DFT results

When a neutral manganese-on-titanium antisite in cubic FeMnTi2 (Fm-3m, no. 225) (32-atom supercell, elemental reference states) is calculated with r²SCAN (remark: doubtful), the defect formation energy is 1.26 eV.
We ran PET-OMAD-S (machine-learned potential) on a neutral Zn vacancy (site 1 of 4) in CdZn4S2Te3 (Cm) (30-atom cell, from the pure elements) and found that its defect formation energy is 2.35 eV.
When a neutral B interstitial in Mg2Au9Zn (P4/mmm) (24-atom cell, from the pure elements) is calculated with HSE (remark: doubtful: it includes the strain energy of another functional's geometry), the defect formation energy is 2.10 eV.
When a neutral missing ruthenium atom (next to 4 Nb and 4 Ti) in trigonal Ru6Nb2TaTi3 (P-3m1, no. 164) (36-atom supercell, elemental reference states) is calculated with r²SCAN, the defect formation energy is 1.18 eV.
When a neutral tantalum-on-strontium antisite (site 1 of 2) in trigonal Ti2TaSr3O9 (P-3m1, no. 164) (45-atom supercell, elemental reference states) is calculated with r²SCAN, the defect formation energy is 6.73 eV.
When a neutral iridium-on-zirconium antisite in tetragonal Ir5ZrP (P4/mmm, no. 123) (28-atom supercell, elemental reference states) is calculated with HSE (remark: doubtful: it includes the strain energy of another functional's geometry), the defect formation energy is 5.07 eV.
We ran WC on a neutral oxygen self-interstitial in tetragonal ScSi2TaO8 (I-4, no. 82) (24-atom supercell, elemental reference states) (remark: doubtful: it includes the strain energy of another functional's geometry) and found that its defect formation energy is 2.38 eV.
We ran r²SCAN+rVV10 on a neutral missing nitrogen atom (next to 3 Cr and 3 V) in hexagonal WV2CrN4 (P-6m2, no. 187) (32-atom supercell, elemental reference states) and found that its defect formation energy is 2.35 eV.
We ran HSE on a neutral nitrogen-on-phosphorus antisite in orthorhombic AlGa4N4P (Imm2, no. 44) (50-atom supercell, elemental reference states) (remark: doubtful: it includes the strain energy of another functional's geometry) and found that its defect formation energy is -1.68 eV.
We ran N12 on a neutral Sn-on-Te antisite (site 3 of 3) in Sn4GeTe5 (C2/m) (30-atom cell, from the pure elements) (remark: doubtful: it includes the strain energy of another functional's geometry) and found that its defect formation energy is 0.99 eV.
When a neutral Zn vacancy (site 1 of 6) in Zn6SeTe5 (Pm) (24-atom cell, from the pure elements) is calculated with HSE (remark: doubtful: it includes the strain energy of another functional's geometry), the defect formation energy is 3.39 eV.
When a neutral missing zirconium atom (14-fold site) in monoclinic InZr3C (C2/m, no. 12) (30-atom supercell, elemental reference states) is calculated with r²SCAN, the defect formation energy is 2.63 eV.
We ran GGA-PBEsol on a neutral missing oxygen atom in cubic FeCaBa2O6 (Fm-3m, no. 225) (30-atom supercell, elemental reference states) and found that its defect formation energy is 0.15 eV.
We ran GGA-PBEsol on a neutral oxygen interstitial defect in monoclinic Al4Mg8Ca (C2/m, no. 12) (26-atom supercell, elemental reference states) and found that its defect formation energy is -4.79 eV.
When a neutral missing selenium atom (site 1 of 3) in monoclinic Sc6BSe5 (C2/m, no. 12) (36-atom supercell, elemental reference states) is calculated with LDA (remark: doubtful: it includes the strain energy of another functional's geometry), the defect formation energy is 4.42 eV.
When a neutral Ta vacancy in Sr2TaNbO6 (P4/mmm) (40-atom cell, from the pure elements) is calculated with HSE (remark: doubtful: it includes the strain energy of another functional's geometry), the defect formation energy is 0.56 eV.
We ran HSE on a neutral Sn-on-Mg antisite (10-fold site) in Sr2Mg6Sn3 (P31m) (33-atom cell, from the pure elements) (remark: doubtful: it includes the strain energy of another functional's geometry) and found that its defect formation energy is -0.37 eV.
We ran r²SCAN on a neutral selenium-on-tellurium antisite (site 3 of 4) in monoclinic Ge7SSe2Te4 (Cm, no. 8) (42-atom supercell, elemental reference states) and found that its defect formation energy is -0.26 eV.
When a neutral missing silver atom (next to 4 Ag, 5 Ba and 1 Ga) in triclinic Ga3Ag8Ba3 (P-1, no. 2) (28-atom supercell, elemental reference states) is calculated with r²SCAN, the defect formation energy is 0.32 eV.
We ran GGA-PBEsol on a neutral antimony-on-gallium antisite in tetragonal GaGe2Sb (I-42d, no. 122) (32-atom supercell, elemental reference states) (remark: doubtful) and found that its defect formation energy is 1.29 eV.
When a neutral missing boron atom in tetragonal PtRh2MgB (P4/mmm, no. 123) (30-atom supercell, elemental reference states) is calculated with optB88-vdW (remark: doubtful: it includes the strain energy of another functional's geometry), the defect formation energy is 0.48 eV.
We ran rMS-RPBEl on a neutral hafnium-on-copper antisite in tetragonal CuRh2Hf (P4/mmm, no. 123) (32-atom supercell, elemental reference states) (remark: doubtful: it includes the strain energy of another functional's geometry) and found that its defect formation energy is -1.24 eV.
We ran GGA-PBEsol on a neutral sulfur-on-selenium antisite in tetragonal Sc5Se4S (I4/m, no. 87) (30-atom supercell, elemental reference states) and found that its defect formation energy is -0.59 eV.
When a neutral tin-on-gold antisite in monoclinic Sn3Au (C2, no. 5) (32-atom cell, Sn-rich growth conditions) is calculated with r²SCAN (remark: doubtful: it includes the strain energy of another functional's geometry), the defect formation energy is 1.28 eV.